Calculated properties

We ran optB88-vdW on AuCu₂Ag (space group Pmmm) (remark: doubtful: the average over energy may be far from the value at the Fermi level itself, and can even change the other way) and found that its near-Fermi-level density of states (DOS, window half-width ≈ 0.2 eV) is 0.280 states/eV per atom.
We ran vdW-DF2 on Ba₂CoAgC (space group P4/mmm) and found that its near-Fermi-level density of states (DOS, window half-width ≈ 0.2 eV) is 0.675 states/eV per atom.
We ran AM05 on Li₄Cu (space group I4/mmm) and found that its near-Fermi-level density of states (DOS, window half-width ≈ 0.2 eV) is 0.418 states/eV per atom.
When V6AgNi (space group Pm-3) is calculated with HSE12, the near-Fermi-level density of states (DOS, window half-width ≈ 0.2 eV) is 0.801 states/eV per atom.
We ran r2SCAN-L on NbPtIr₄ (space group F4̄3m) and found that its near-Fermi-level density of states (DOS, window half-width ≈ 0.2 eV) is 1.237 states/eV per atom.
When ZrAgPdAl (space group I4̄m2) (with the lattice vectors of ZrRhPdAl) is calculated with r2SCAN+SOC, the near-Fermi-level density of states (DOS, window half-width ≈ 0.2 eV) is 0.411 states/eV per atom and the average band velocity magnitude at E_F is 3.672 10⁵ m/s.
We ran HSE on Ir₂ZnSi (space group P4/mmm) and found that its near-Fermi-level density of states (DOS, window half-width ≈ 0.2 eV) is 0.262 states/eV per atom, its shear modulus (VRH average) is 96.25 GPa, its VRH Young's modulus is 254.0 GPa, its C11 is 470.1 GPa, its C12 is 125.3 GPa and its C13 is 179.1 GPa.
We ran BLYP on Ca₃CuAg₂ (space group P4/mmm) and found that its near-Fermi-level density of states (DOS, window half-width ≈ 0.2 eV) is 0.834 states/eV per atom.
When MnAlSi (space group I4/mmm) (on the lattice of MnGaSi) is calculated with PBEsol+SOC, the near-Fermi-level density of states (DOS, window half-width ≈ 0.2 eV) is 0.658 states/eV per atom.
When LaPtGa₂Al (space group Imm2) is calculated with GGA-PBEsol, the near-Fermi-level density of states (DOS, window half-width ≈ 0.2 eV) is 0.480 states/eV per atom, the shear modulus (VRH average) is 44.26 GPa, the VRH Young's modulus is 115.7 GPa, the directionally averaged bare plasma frequency is 4.387 eV, the direction-averaged ρλ is 14.81 10⁻¹⁶ Ω m² and the Voigt-Reuss-Hill Poisson ratio ν_VRH is 0.307.
When hcp iridium (space group P6₃/mmc) (+2.4% (112̄0) biaxial strain) is calculated with HSE, the near-Fermi-level density of states (DOS, window half-width ≈ 0.2 eV) is 0.980 states/eV per atom, the average band velocity magnitude at E_F is 6.464 10⁵ m/s, the strain-induced change in total energy is 37.00 meV per atom and the avg. in-plane stress (+ = tension) is 17.07 GPa.
We ran WC on NaAu₃SnTe₄ (space group P4̄3m) (remark: doubtful) and found that its near-Fermi-level density of states (DOS, window half-width ≈ 0.2 eV) is 0.560 states/eV per atom.